We ran r²SCAN on an O atom (bonded to 1 In, 1 Ga and 1 Zn; 3.90 Å from the defect) at interstitial H (charge +1; as a hydroxyl; nearest metals Ga at 2.4 Å, Ga at 2.6 Å, In at 2.7 Å, In at 2.8 Å and In at 2.8 Å) in amorphous InGaZnO4 (remark: not checked against measurements; a learned potential made the glass; without the cell's charged background, about 0.2 eV higher per unit of positive charge; with the core hole its sign may differ) and found that its initial-state oxygen 1s core-electron binding energy minus its mean value in the film without defects is -0.10 eV and its O 1s BE shift (initial state only, same atom, defective minus pristine) is 0.04 eV.